Formula	Space group	Case	Method	Remark	Binding energy E$_{b}$ of the defect pair (negative for attraction) [eV]
CdPd$_{8}$Te$_{6}$	P1	well-separated dopants	r2SCAN meta-GGA	doubtful: the reference from which the result counts may be unsound	0.036
Ti$_{4}$CoRu$_{5}$Ir$_{2}$Al$_{4}$	I4mm	closely spaced impurity pair	r²SCAN+SOC	doubtful: it includes the strain energy of another functional's geometry	0.214
Sc4ZnPt7	P1	close pair	r2SCAN meta-GGA	doubtful	0.466
Nb$_{9}$Pd$_{25}$Ge$_{2}$	Immm	middle pair	PET-OMAD-S (machine-learned potential)	-	-0.045
Ta$_{5}$CdS$_{12}$	P3	well-separated dopants	rVV10	doubtful: the cells may differ in a second way, such as a distortion that only some of them made, so their differences needn't come from the stated change	-1.095
Ag$_{7}$HgAl$_{4}$	P1	closely spaced impurity pair	HSE06 hybrid DFT	doubtful: it includes the strain energy of another functional's geometry	0.147
Ti$_{4}$Ta$_{4}$C$_{7}$N	C2/m	closely spaced impurity pair	PET-OMat-S (machine-learned potential)	-	0.011
ordered Zr$_{3}$NiSi$_{2.5}$Ge$_{0.5}$	P1	middle pair	CHGNet 0.3.0 (machine-learned potential)	doubtful: the cells may differ in a second way, such as a distortion that only some of them made, so their differences needn't come from the stated change	0.139
Hg$_{13}$Bi$_{2}$Se$_{9}$Te$_{6}$	Cm	middle pair	DFT-LDA	doubtful: it includes the strain energy of another functional's geometry	0.148
Bi$_{3}$Sb$_{9}$Se$_{10}$Cl$_{2}$Te$_{6}$	P1	middle pair	rVV10	doubtful	0.085
CdIn$_{7}$P$_{4}$As$_{3}$Sb	P1	middle pair	r2SCAN meta-GGA	doubtful: the cells may differ in a second way, such as a distortion that only some of them made, so their differences needn't come from the stated change	0.096
Cs$_{6}$Li$_{9}$S$_{2}$Br$_{13}$	Cm	closely spaced impurity pair	DFT (PBEsol)	-	-2.303
Sc$_{7}$BiTe$_{2}$Se$_{2}$	P1	middle pair	DFT (PBEsol)	doubtful: the cells may differ in a second way, such as a distortion that only some of them made, so their differences needn't come from the stated change	-1.610
Pb4O7Br	P1	middle pair	DFT (PBEsol)	doubtful	-0.044
CoSi$_{31}$	P1	middle pair	DFT (PBEsol)	doubtful: a label or description may not fit the structure that was computed	0.291
Ca$_{4}$Y$_{7}$PbO$_{16}$	C2	middle pair	r²SCAN+rVV10	-	-0.614
ordered Hf$_{0.25}$Ti$_{1.75}$ZnN	C2/m	closely spaced impurity pair	HSE06 hybrid DFT	doubtful: it includes the strain energy of another functional's geometry	-0.053
Li6Nb2PO6	P1	close pair	r2SCAN meta-GGA	doubtful: the reference from which the result counts may be unsound	-0.178
La$_{4}$Pt$_{2}$Pd$_{6}$Al$_{7}$Ni	C2	closely spaced impurity pair	HSE06 hybrid DFT	doubtful: it includes the strain energy of another functional's geometry	-0.081
Sc$_{5}$CNCl$_{7}$	Cm	middle pair	PET-MAD-S 1.6 (machine-learned potential)	-	0.369
Cd2Al7GeAs8S2	Cm	far pair	DFT (PBEsol)	doubtful: the reference from which the result counts may be unsound	-0.007
Ti$_{11}$SbAl$_{4}$C$_{8}$	Aem2	well-separated dopants	r²SCAN+SOC	doubtful: it includes the strain energy of another functional's geometry	0.212
Mg5SbZn3S9	P1	close pair	r2SCAN meta-GGA	-	-1.223
Sr$_{4}$Pt$_{2}$Cu$_{6}$PbAs$_{7}$	Cm	well-separated dopants	BEEF-vdW	doubtful: it includes the strain energy of another functional's geometry	-0.069
Sc$_{4}$In$_{2}$Al$_{2}$ON$_{7}$	Cm	closely spaced impurity pair	PET-OMat-S (machine-learned potential)	-	0.612
Na$_{6}$Ca$_{3}$Ge$_{3}$Se$_{2}$Br$_{16}$	P1	middle pair	r²SCAN+D3(BJ)-ATM	-	-1.053
Sr2NiPt5Ga8	Imma	far pair	rev-vdW-DF2	doubtful: it includes the strain energy of another functional's geometry	-0.023
BaNb$_{6}$ZnO$_{9}$	Pmm2	middle pair	PET-OMAD-S (machine-learned potential)	-	0.141
CaSb$_{7}$Te$_{6}$	Cm	middle pair	HSE06 hybrid DFT	doubtful: it includes the strain energy of another functional's geometry	2.124
Sc$_{4}$Sn$_{2}$S$_{7}$N	Immm	well-separated dopants	DFT-LDA	doubtful	0.370
Ca5LaAg4Ga2	Cmmm	close pair	DFT (PBEsol)	doubtful	0.006
Pt$_{16}$Au$_{2}$Ag$_{9}$	Cm	middle pair	HSE06 hybrid DFT	doubtful: it includes the strain energy of another functional's geometry	0.012